compound & space group & case & functional & remark & result \\
\hline
diffusion of the pair of substitutional P and a vacancy on Si sites along the (103)[010] symmetric tilt grain boundary in C11b WSi2 & - & - & r2SCAN & not checked against measurements & E$_{seg}$ relative to the same defect in bulk WSi$_2$ (negative = bound) -1.24 eV \\
reaction Al(acac)I* → Al(acac)* + I* on Al/Cu-terminated η2-CuAl(001) (axes b < c < a) & - & acac: acetylacetonate & rev-vdW-DF2 & this method puts whole depositions too far uphill & Δ$_r$E for separately adsorbed species 0.35 eV \\
amorphous Ga$_2$O$_3$ & - & O atom (bonded to 3 Ga; 3.62 Å from the defect) at an O vacancy with one H 2.5 Å away (charge -1; as H on metal; the missing O was bonded to 3 Ga; the metals nearest to the vacant site are Ga at 1.1 Å, Ga at 1.6 Å, Ga at 2.5 Å, Ga at 3.1 Å and Ga at 3.4 Å) & HSE06 on r²SCAN geometries & such values missed their lab check; a learned potential made the glass; metals trap two of the electrons & electric quadrupole coupling constant C_Q of the O-17 nucleus 6.15 MHz \\
zinc blende Si$_{0.5}$Ge$_{0.5}$ & - & Y$_\text{Si}$ defect, an ordered alloy, charge 0, spin 1/2, about Cs symmetry, nucleus: Y with 4 Ge at 2.73 to 2.82 Å and 1 Si at 3.33 Å, part of the defect, 2.82 Å from the atom with the most spin & DD-PBE0 on HSE06 geometries & sensitive to the k-mesh & spin density integrated over the atom's Voronoi cell 0.076 electrons \\
protolytic ligand exchange Al(N(CH$_3$)$_2$)3 + HBr → Al(N(CH$_3$)$_2$)2Br + HN(CH$_3$)$_2$ in the gas phase & - & - & PBE0-D3(BJ)//ωB97X-D3(BJ) & - & ΔH$_r$(T = 298 K) -84.5 kJ/mol \\
the first transition state in the aqueous cleavage of the Si-P bond of Si(OH)3-PH2 (a cluster model of phosphorus-doped silicon) by F⁻ & - & 3 further explicit waters, etchant at 1 mol/L, associative path; at this point: Si-F forms & ωB97M-V/SMD//B3LYP-D4 & - & Wiberg bond index of the Si–P bond to the leaving group 0.87; IAO partial charge of the central Si 1.64 e; IAO atomic charge on the departing P atom -0.22 e; Wiberg bond index (WBI) for the incipient Si–F bond 0.20 \\
methylated silica glass (SiCOH) with equal numbers of methyl groups and Si atoms (simulation cell Si$_{22}$C$_{22}$O$_{33}$H$_{66}$) & - & reaction Si-O + H2S → Si-SH + H-O of one molecule with one Si-O bond, one bond chosen for a low TS, 1.63 Å long, coordination 3 O + 1 C at the attacked Si and 2 Si at the leaving O, angle at that O 132° & transition-state theory on r²SCAN+rVV10 & not checked against measurements; the glass is a bond-switching model; may be several orders of magnitude too high; rough, as the saddle's unstable mode wasn't resolved; no tunnelling or back reaction & base-10 logarithm of the unimolecular rate constant in s⁻¹ for reaction of the pre-reactive complex at 25 °C -19.0; reaction rate per bond at 25 °C in equilibrium with a gas reservoir at 1 bar (log10 of the value in s⁻¹) -20.4 \\
zinc(II) sulfide & F$\bar{4}$3m & under (111)[11$\bar{2}$] shear, all other stress components relaxed & RPBE & the same calculation in r2SCAN missed its lab check; another distortion may set in much earlier & ideal shear strength (first maximum of the true stress) 5.70 GPa \\
reaction of [Sb(C$_2$H$_4$NO$_2$)(OH)$_2$(H$_2$O)] with C$_2$H$_5$NO$_2$ in water to give [Sb(C$_2$H$_4$NO$_2$)$_2$(OH)(H$_2$O)] and H$_2$O & - & ligand, in any protonation state: glycinate & r²SCAN-D4/SMD//B3LYP-D4 with no outer waters & not checked against measurements, and ωB97M-V/SMD's mean absolute error on binding constants is 9.3 log units & log K value for the reaction at 25 °C -1.0 \\
cubic Y2O3 & Ia-3 & N on O's site next to a vacancy of Y, charge -3, spin 1/2, on the Y site with 6 O at a mean 2.28 Å, about C1 symmetry, nucleus: Y with 5 O at 2.12 to 2.40 Å and 1 N at 2.31 Å, 2.31 Å from the atom with the most spin & HSE06 & the isotropic part lacks core polarization & smallest-magnitude principal component of A(⁸⁹Y) 1.20 MHz; yttrium-89 principal hyperfine coupling of intermediate magnitude 1.73 MHz; ⁸⁹Y HFC principal value (largest in magnitude) -3.78 MHz \\
bare Ir(111) surface & - & band of the skeletal bend at C bonded to Co, Ir and O (mixed with the symmetric Co-C stretch of CH bonded to two C and Co; skeletal bend at Ir bonded to C, Co and 9 Ir; the 3rd highest in wavenumber of 3 such; one mode per cell) at the reacting site after the step CoCp(CO)2 → Co(C5H5)(CO)* + CO*, 1.0 nm² surface cell & rev-vdW-DF2 & such values missed their lab check in r2SCAN+rVV10; the product may have lower forms & wave number (harmonic) 401 cm^-1 \\
perovskite BaTiO3 with 2 Y for Ba and 2 Al for Ti in 8 formula units & - & one quasi-random cell, stress-free, space group Cm, pseudocubic axes a ≤ b ≤ c & PBEsol & not checked against measurements; its symmetry isn't settled & cell parameter a 3.896 Å; lattice parameter b 3.896 Å; unit cell parameter c 3.992 Å; volume per f.u. 60.60 Å^3; average M–X–M angle between connected octahedra 171.8 °; maximum deviation of the cell angles from 90° 0.3 ° \\